Computed values

We ran HSE06 on r²SCAN geometries on an O atom (bonded to 3 In and 1 Ga; 2.67 Å from the defect) at an O vacancy holding one H (charge +1; as H on metal; the missing O was bonded to 3 In and 1 Ga; nearest metals Ga at 1.9 Å, In at 2.2 Å, In at 2.5 Å, In at 2.8 Å and In at 3.2 Å) in amorphous oxide of In and Ga in the atomic ratio 1:1 (remark: such values missed their lab check; a learned potential made the glass) and found that its oxygen-17 quadrupolar coupling C_Q is -1.45 MHz.
When an O atom (bonded to 1 In and 2 Ga; 3.85 Å from the defect) at an O vacancy (charge 0; the missing O was bonded to 2 Ga and 2 Zn; nearest metals Ga at 1.5 Å, Ga at 1.6 Å, Zn at 2.5 Å, Zn at 3.3 Å and Zn at 3.6 Å) in amorphous InGaZnO4 of low density (5.24 g/cm³) is calculated with r2SCAN (remark: such values missed their lab check; a learned potential made the glass), the oxygen-17 quadrupolar coupling C_Q is 4.88 MHz and the EFG asymmetry parameter η is 0.27.
When an O atom (bonded to 4 In at 2.11 to 2.24 Å) in amorphous indium gallium zinc oxide with an atomic ratio of In:Ga:Zn = 5:1:3 (no defects, quench #1) is calculated with r2SCAN (remark: such values missed their lab check; a learned potential made the glass; the sign means little, as η is near 1), the oxygen-17 quadrupolar coupling C_Q is -1.74 MHz and the EFG asymmetry parameter η is 0.99.
When an O atom (bonded to 2 Ga and 2 Zn; 2.59 Å from the defect) at an O vacancy holding one H (charge -1; as H on metal; the missing O was bonded to 2 Ga and 2 Zn; nearest metals Ga at 1.3 Å, Zn at 1.8 Å, Zn at 2.0 Å, Zn at 3.1 Å and Ga at 3.6 Å) in amorphous indium gallium zinc oxide with an atomic ratio of In:Ga:Zn = 1:3:6 is calculated with LAK on r²SCAN geometries (remark: such values missed their lab check; a learned potential made the glass; metals trap two of the electrons, and in HSE06 such forms are almost never as stable as charge +1; includes a lasting rearrangement of the glass), the oxygen-17 quadrupolar coupling C_Q is 3.99 MHz.
We ran HSE06 on r²SCAN geometries on an O atom (bonded to 4 In; 3.43 Å from the defect) at an O vacancy (charge +2; the missing O was bonded to 3 In and 1 Ga; nearest metals Ga at 1.9 Å, In at 2.3 Å, In at 2.5 Å, In at 2.5 Å and In at 3.4 Å) in amorphous In-Ga oxide (In:Ga = 3:1) (remark: such values missed their lab check; a learned potential made the glass; includes a lasting rearrangement of the glass) and found that its oxygen-17 quadrupolar coupling C_Q is 2.91 MHz.
We ran HSE06 on r²SCAN geometries on an O atom (bonded to 4 In; 2.77 Å from the defect) at interstitial H (charge +1; as a hydroxyl; nearest metals In at 2.5 Å, In at 2.7 Å, In at 2.8 Å, In at 2.8 Å and In at 2.9 Å) in amorphous In-Zn oxide (In:Zn = 5:1) (remark: such values missed their lab check; a learned potential made the glass) and found that its oxygen-17 quadrupolar coupling C_Q is -2.20 MHz.
When an O atom (bonded to 2 Ga and 1 Zn; 2.75 Å from the defect) (the higher in coupling of 2 such) at interstitial H (charge -1; as H on metal; nearest metals Ga at 1.6 Å, Zn at 1.8 Å, Ga at 2.9 Å, Ga at 3.2 Å and Zn at 3.2 Å) in amorphous oxide of Ga and Zn in the atomic ratio 2:1 is calculated with r2SCAN (remark: such values missed their lab check; a learned potential made the glass; usually not the lowest form at this charge; includes a lasting rearrangement of the glass), the oxygen-17 quadrupolar coupling C_Q is 5.57 MHz and the EFG asymmetry parameter η is 0.75.
When an O atom (bonded to 2 In and 1 Ga; 2.78 Å from the defect) at an O vacancy holding one H (charge -1; as H on metal; the missing O was bonded to 3 In; nearest metals In at 1.7 Å, In at 2.1 Å, In at 2.3 Å, Ga at 3.0 Å and Zn at 3.1 Å) in amorphous In-Ga-Zn oxide (In:Ga:Zn = 4:2:3) is calculated with LAK on r²SCAN geometries (remark: such values missed their lab check; a learned potential made the glass; it may ionize in a larger cell; metals trap two of the electrons, and in HSE06 such forms are almost never as stable as charge +1), the oxygen-17 quadrupolar coupling C_Q is 4.45 MHz.
We ran LAK on r²SCAN geometries on an O atom (bonded to 2 In and 1 Ga; 2.39 Å from the defect) at interstitial H (charge +1; as a hydroxyl; nearest metals In at 2.6 Å, In at 2.7 Å, In at 2.7 Å, Zn at 2.8 Å and Ga at 3.2 Å) in amorphous indium gallium zinc oxide with an atomic ratio of In:Ga:Zn = 2:1:1 (remark: such values missed their lab check; a learned potential made the glass) and found that its oxygen-17 quadrupolar coupling C_Q is 3.87 MHz.
When an O atom (neighbours Ga at 1.86 Å (which has 4 O), Ga at 1.88 Å (4 O), Zn at 2.02 Å (4 O); 3.78 Å from the defect) at an O vacancy (charge 0; the missing O was bonded to 1 Ga and 2 Zn; nearest metals Zn at 1.4 Å, Ga at 1.5 Å, Zn at 2.2 Å, Ga at 3.2 Å and Ga at 3.5 Å) in amorphous oxide of Ga and Zn in the atomic ratio 1:2 is calculated with HSE06 on r²SCAN geometries (remark: such values missed their lab check; a learned potential made the glass; the sign means little, as η is near 1), the oxygen-17 quadrupolar coupling C_Q is -4.49 MHz and the EFG asymmetry parameter η is 0.97.
When an O atom (bonded to 4 In; 3.76 Å from the defect) at an O vacancy (charge 0; the missing O was bonded to 3 In; nearest metals In at 1.7 Å, In at 2.0 Å, In at 2.6 Å, Zn at 3.3 Å and In at 3.6 Å) in amorphous indium gallium zinc oxide with an atomic ratio of In:Ga:Zn = 3:1:1 is calculated with LAK on r²SCAN geometries (remark: such values missed their lab check; a learned potential made the glass), the oxygen-17 quadrupolar coupling C_Q is -2.34 MHz.
When an O atom (bonded to 4 Zn; 3.29 Å from the defect) at interstitial H (charge +1; as a hydroxyl; nearest metals Zn at 2.3 Å, Zn at 2.4 Å, Zn at 2.4 Å, Zn at 2.6 Å and Zn at 2.6 Å) in amorphous In-Zn oxide (In:Zn = 1:3) is calculated with HSE06 on r²SCAN geometries (remark: such values missed their lab check; a learned potential made the glass), the oxygen-17 quadrupolar coupling C_Q is -1.38 MHz.
We ran r2SCAN on an O atom (bonded to 3 In and 1 Ga; to 2 In and 1 Ga without the defect; 2.68 Å from the defect) at an O vacancy holding two H (charge 0; as two H on metals; the missing O was bonded to 1 In, 1 Ga and 2 Zn; nearest metals Ga at 1.9 Å, Zn at 2.1 Å, Zn at 2.1 Å, In at 2.4 Å and Zn at 3.3 Å) in amorphous indium gallium zinc oxide with an atomic ratio of In:Ga:Zn = 2:1:3 (remark: such values missed their lab check; a learned potential made the glass; the sign means little, as η is near 1) and found that its oxygen-17 quadrupolar coupling C_Q is 3.20 MHz and its EFG asymmetry parameter η is 0.96.
When an O atom (bonded to 1 In, 1 Ga and 2 Zn; 3.65 Å from the defect) at interstitial H (charge -1; as a hydroxyl; nearest metals Zn at 2.4 Å, Zn at 2.4 Å, In at 2.6 Å, In at 2.7 Å and In at 2.9 Å) in amorphous indium gallium zinc oxide with an atomic ratio of In:Ga:Zn = 3:1:2 is calculated with r2SCAN (remark: such values missed their lab check; a learned potential made the glass; the structure isn't a minimum in HSE06; it may ionize in a larger cell; metals trap two of the electrons, and in HSE06 such forms are almost never as stable as charge +1; includes a lasting rearrangement of the glass), the oxygen-17 quadrupolar coupling C_Q is 3.21 MHz and the EFG asymmetry parameter η is 0.83.
When an O atom (neighbours Ga at 1.84 Å (which has 5 O), Zn at 1.99 Å (4 O), In at 2.20 Å (6 O), In at 2.52 Å (6 O); 3.57 Å from the defect) at interstitial H (charge -1; as H on metal; nearest metals Ga at 1.6 Å, Ga at 2.2 Å, Ga at 3.2 Å, Ga at 3.3 Å and In at 3.4 Å) in amorphous indium gallium zinc oxide with an atomic ratio of In:Ga:Zn = 1:4:1 is calculated with HSE06 on r²SCAN geometries (remark: such values missed their lab check; a learned potential made the glass; usually not the lowest form at this charge; includes a lasting rearrangement of the glass), the oxygen-17 quadrupolar coupling C_Q is -3.83 MHz and the EFG asymmetry parameter η is 0.21.
We ran HSE06 on r²SCAN geometries on an O atom (bonded to 1 In, 1 Ga and 2 Zn; 3.80 Å from the defect) at interstitial H (charge +1; as a hydroxyl; nearest metals Zn at 2.3 Å, Ga at 2.4 Å, Ga at 2.7 Å, Zn at 2.9 Å and Zn at 3.1 Å) in amorphous In-Ga-Zn oxide (In:Ga:Zn = 1:1:2) (remark: such values missed their lab check; a learned potential made the glass; includes a lasting rearrangement of the glass) and found that its oxygen-17 quadrupolar coupling C_Q is -2.52 MHz.
We ran HSE06 on r²SCAN geometries on an O atom (bonded to 1 In, 2 Ga and 1 Zn; 2.40 Å from the defect) at interstitial H (charge -1; as H on metal; nearest metals Ga at 1.8 Å, Zn at 1.9 Å, In at 2.0 Å, Ga at 3.3 Å and Zn at 3.7 Å) in amorphous indium gallium zinc oxide with an atomic ratio of In:Ga:Zn = 2:2:1 (remark: such values missed their lab check; a learned potential made the glass; usually not the lowest form at this charge) and found that its oxygen-17 quadrupolar coupling C_Q is -4.40 MHz.
We ran LAK on r²SCAN geometries on an O atom (bonded to 2 In and 2 Zn; 3.31 Å from the defect) at an O vacancy (charge +2; the missing O was bonded to 2 In and 2 Zn; nearest metals Zn at 1.8 Å, In at 2.3 Å, Zn at 2.9 Å, In at 2.9 Å and Zn at 3.2 Å) in amorphous indium gallium zinc oxide with an atomic ratio of In:Ga:Zn = 2:1:2 (remark: such values missed their lab check; a learned potential made the glass) and found that its oxygen-17 quadrupolar coupling C_Q is -1.27 MHz.
We ran HSE06 on r²SCAN geometries on an O atom (bonded to 1 In, 1 Ga and 1 Zn; 2.63 Å from the defect) at an O vacancy holding one H (charge +1; as H on metal; the missing O was bonded to 1 In, 1 Ga and 2 Zn; nearest metals Ga at 1.7 Å, Zn at 2.1 Å, Zn at 2.3 Å, In at 2.8 Å and Ga at 3.5 Å) in amorphous indium gallium zinc oxide with an atomic ratio of In:Ga:Zn = 1:3:2 (remark: such values missed their lab check; a learned potential made the glass) and found that its oxygen-17 quadrupolar coupling C_Q is 5.48 MHz.
When an O atom (bonded to 3 In and 1 Ga; 3.70 Å from the defect) at interstitial H (charge +1; as a hydroxyl; nearest metals In at 2.5 Å, In at 2.6 Å, In at 2.8 Å, In at 2.9 Å and In at 2.9 Å) in amorphous indium gallium zinc oxide with an atomic ratio of In:Ga:Zn = 10:1:1 is calculated with HSE06 on r²SCAN geometries (remark: such values missed their lab check; a learned potential made the glass; the structure isn't a minimum in HSE06; includes a lasting rearrangement of the glass), the oxygen-17 quadrupolar coupling C_Q is -3.74 MHz.
When an O atom (bonded to 3 In and 1 Zn at 1.99 to 2.21 Å) in amorphous oxide of In and Zn in the atomic ratio 2:1 (no defects, quench #1) is calculated with HSE06 on r²SCAN geometries (remark: such values missed their lab check; a learned potential made the glass), the oxygen-17 quadrupolar coupling C_Q is 1.79 MHz.
We ran r²SCAN with semicore states on an O atom (bonded to 3 In and 2 Zn at 2.00 to 2.45 Å) in amorphous indium gallium zinc oxide with an atomic ratio of In:Ga:Zn = 3:2:1 (no defects, quench #2) (remark: such values missed their lab check; a learned potential made the glass) and found that its oxygen-17 quadrupolar coupling C_Q is 1.10 MHz.
When an O atom (bonded to 1 In and 3 Zn at 1.98 to 2.16 Å) in amorphous oxide of In and Zn in the atomic ratio 1:1 (no defects, quench #2) is calculated with LAK on r²SCAN geometries (remark: such values missed their lab check; a learned potential made the glass), the oxygen-17 quadrupolar coupling C_Q is 0.82 MHz.
We ran r2SCAN on an O atom (bonded to 4 In; 2.48 Å from the defect) at an O vacancy (charge +2; the missing O was bonded to 4 In; nearest metals In at 2.0 Å, In at 2.4 Å, In at 2.5 Å, In at 2.7 Å and In at 3.2 Å) in amorphous In₂O₃ (remark: such values missed their lab check; a learned potential made the glass; includes a lasting rearrangement of the glass; the sign means little, as η is near 1) and found that its oxygen-17 quadrupolar coupling C_Q is -1.06 MHz and its EFG asymmetry parameter η is 0.97.